[PBEsol on HSE06 geometries] InGaZnO4 (space group P2/m), Li on Zn's site, Ga and Zn ordered in rows, charge +1, spin 1, about C1 symmetry, nucleus: Zn with 4 O at 1.94 to 1.98 Å, 2.54 Å from the atom with the most spin: quadrupole coupling eQVzz/h of ⁶⁷Zn = -6.27 MHz, net spin on the atom (in its Voronoi cell) = 0.027 electrons
[PBEsol] interstitial F in a stack of monoclinic ZrO2(010) between TiN(001) electrodes, 1.9 Å from the electrode's outer plane at interface 1, 9.2×10¹³ per cm² (remark: one site in one model; the defect moves or rebonds away from this site; not checked against measurements): formation energy at the electrode's Fermi level (against F2 molecules) = -4.67 eV
[PBEsol] the Σ25 (430)[001] symmetric tilt grain boundary in rock-salt MgO (remark: from thin grains and few k-points, so it can be tenths of an eV off; the two grains' band edges are offset, which narrows the gap; may depend on the cell's size): highest occupied level relative to the bulk valence band maximum = 0.67 eV, lowest empty level relative to the bulk conduction band minimum = -0.45 eV
[DLPNO-CCSD(T)/CBS//B3LYP-D4 plus ωB97M-V/SMD solvation] the aqueous cleavage of the Si-N bond of Si(NH2)3-NHSiH3 (a cluster model of silicon nitride) by acid hydrolysis with H3O⁺, 3 further explicit waters, etchant at 1 mol/L, associative path (remark: this method missed its lab check): Gibbs energy of the third intermediate relative to the separated reactants (adduct, 25 °C) = -20.8 kJ/mol, Gibbs energy of the fourth transition state relative to the separated reactants (3 H transfers, 25 °C) = -5.0 kJ/mol, Gibbs energy of the fourth intermediate relative to the separated reactants (adduct, 25 °C) = -95.8 kJ/mol, Gibbs energy of the fifth intermediate relative to the separated reactants (adduct, 25 °C) = -44.7 kJ/mol, Gibbs energy of the sixth transition state relative to the separated reactants (H transfer, 25 °C) = -42.2 kJ/mol, Gibbs energy of the sixth intermediate relative to the separated reactants (adduct, 25 °C) = -62.0 kJ/mol
[HSE06] an O vacancy in amorphous In-Zn oxide (In:Zn = 2:1), mean over 3 sites with 4 In around the O site, Fermi level at the conduction band minimum, against ½O2 (remark: a learned potential made the glass; not checked against measurements; some of its traps are shallow in r2SCAN, and may ionise in a larger cell): formation energy (charge 0) = 2.97 eV
[RPBE//rev-vdW-DF2] CH2NH2 adsorbed on Ni/Si-terminated NiSi(111) (remark: the same calculation in rev-vdW-DF2 missed its lab check): formation energy (against CH4(g), NH3(g) and H2(g)) = 0.72 eV
[CCSD(T) with measured sublimation enthalpies] reaction Ru(cymene)(chd)(g) + 5 H2(g) → Ru(s) + 8 C2H4(g), chd: 1,3-cyclohexadiene, cymene: p-cymene: reaction enthalpy at 298 K = 2.99 eV
[rev-vdW-DF2] bond cleavage in MoO(OH)Cl2* yielding MoO2Cl2* and H* on the Mo/N-terminated (001) facet of β-phase Mo2N (remark: this method puts whole depositions too far uphill): reaction energy (each species adsorbed separately) = -0.61 eV